{"compound": "CoNi3Sn8", "space_group": "P4/mmm", "method": "LDA", "density [g/cm³]": 8.605, "mean distance to the nearest neighbour [Å]": 2.639, "lattice constant a [Å]": 4.316, "lattice constant c [Å]": 12.28, "mean distance from the Sn site to its first shell of neighbours [Å]": 2.821}
{"compound": "φ-AgIn2", "space_group": "I4/mcm", "system": "(001) biaxial strain, ε = -0.8%", "method": "r²SCAN", "density [g/cm³]": 8.380, "mean distance to the nearest neighbour [Å]": 2.929}
{"compound": "HfTa5Ti4Si6", "space_group": "Amm2", "method": "GGA-PBE", "density [g/cm³]": 9.489, "mean distance to the nearest neighbour [Å]": 2.600, "lattice constant a [Å]": 5.112, "lattice constant b [Å]": 13.39, "lattice constant c [Å]": 7.377, "mean distance from the Ta site to its 15 nearest neighbours [Å]": 3.016}
{"compound": "ordered Ta0.25Nb0.75N", "space_group": "Pmm2", "method": "r²SCAN", "density [g/cm³]": 9.865, "mean distance to the nearest neighbour [Å]": 2.223}
{"compound": "CeLuB6C6", "space_group": "R3m", "method": "GGA-PBEsol", "density [g/cm³]": 5.731, "mean distance to the nearest neighbour [Å]": 1.650, "lattice constant a [Å]": 6.007, "lattice constant c [Å]": 12.57, "mean distance from the Ce site to its 6 nearest neighbours [Å]": 2.583}
{"compound": "ZnGePSb", "space_group": "I212121", "method": "GGA-PBEsol", "density [g/cm³]": 5.114, "mean distance to the nearest neighbour [Å]": 2.436, "lattice constant a [Å]": 5.694, "lattice constant b [Å]": 5.774, "lattice constant c [Å]": 11.49, "mean distance from the Ge site to its 4 nearest neighbours [Å]": 2.498}
{"compound": "YScGaN3", "space_group": "I4mm", "method": "GGA-PBEsol", "density [g/cm³]": 5.655, "mean distance to the nearest neighbour [Å]": 2.127, "lattice constant a [Å]": 3.206, "lattice constant c [Å]": 14.03, "mean distance from the Ga site to its 6 nearest neighbours [Å]": 2.312}
{"compound": "ordered Ge0.5Si0.5O2", "space_group": "C2", "method": "GGA-PBE", "density [g/cm³]": 2.829, "mean distance to the nearest neighbour [Å]": 1.664, "lattice constant a [Å]": 5.166, "lattice constant b [Å]": 8.791, "lattice constant c [Å]": 8.526, "β of the conventional cell [°]": 92.88}
{"compound": "Mo2ZrN3", "space_group": "P63/mmc", "method": "GGA-PBE", "density [g/cm³]": 8.377, "mean distance to the nearest neighbour [Å]": 2.169, "lattice constant a [Å]": 2.976, "lattice constant c [Å]": 16.80}
{"compound": "TiMoRu2Si2", "space_group": "Pmc21", "method": "GGA-PBEsol", "density [g/cm³]": 7.992, "mean distance to the nearest neighbour [Å]": 2.455, "lattice constant a [Å]": 3.880, "lattice constant b [Å]": 7.137, "lattice constant c [Å]": 6.035, "mean distance from the Ru site to its 4 nearest neighbours [Å]": 2.381}
{"compound": "AgSn", "space_group": "P-6m2", "method": "GGA-PBEsol", "density [g/cm³]": 8.791, "mean distance to the nearest neighbour [Å]": 2.957, "lattice constant a [Å]": 3.309, "lattice constant c [Å]": 4.515, "mean distance from the Sn site to its 12 nearest neighbours [Å]": 3.133}
{"compound": "HfSiO4", "space_group": "F-43m", "system": "pressurized to 1.5 GPa", "expt.": "HfSiO4 (hafnon (zircon type), I41/amd) at ambient pressure: density = 6.97 g/cm³", "method": "GGA-PBEsol", "density [g/cm³]": 3.325}